* zinc-blende aluminium phosphide (F-43m), W_Al center, defect density 1e20 cm-3, +1 charge state, 2 unpaired spins, 300 K, BTE-RTA, electron-phonon scattering not included: HSE06 (partly with r2SCAN force constants) + T-matrix and Boltzmann transport (remark: the same calculation in r2SCAN missed its lab check on dopants that give free carriers; the defect's scattering is probably a little low; leaves out scattering by the defect's spin or reorientation) phonon frequency (below which 50% of the heat is carried) 4.0 THz, phonon mean free path (below which 50% of the heat is carried) 61 nm
* free pair of neutral niobium and barium atoms, spin-polarized (unrestricted), lowest state found: scalar-relativistic r2SCAN net number of unpaired spins (1.5 Å apart) 3, net number of unpaired spins (1.6 Å apart) 3, net number of unpaired spins (1.8 Å apart) 3, net number of unpaired spins (2 Å apart) 1, net number of unpaired spins (2.2 Å apart) 5
* amorphous In-Ga-O with In:Ga = 2:1, In atom (neighbours O at 2.08, 2.10, 2.16, 2.32 and 2.33 Å; nearest metal In at 3.21 Å; 2.06 Å from the defect) at an O vacancy (charge +1; the missing O was bonded to 3 In; nearest metals In at 1.9 Å, In at 2.1 Å, In at 2.3 Å, In at 3.4 Å and In at 3.4 Å): LAK on r2SCAN geometries (remark: not checked against measurements; a learned potential made the glass; the isotropic part lacks core polarization; this form is never the stable one in HSE06) isotropic ¹¹⁵In hyperfine coupling 581 MHz, principal ¹¹⁵In hyperfine value (smallest in size) 547 MHz, principal ¹¹⁵In hyperfine value (middle in size) 550 MHz, principal ¹¹⁵In hyperfine value (largest in size) 645 MHz
* gas-phase reaction HCl + Si(CH3)(OSiH3)3 → CH4 + SiCl(OSiH3)3, second reactant: a molecular model of a methyl; surface modeled: a low-k organosilicate: CCSD(T)//ωB97X-D3(BJ) (remark: not checked against measurements) reaction enthalpy at 298 K -92.8 kJ/mol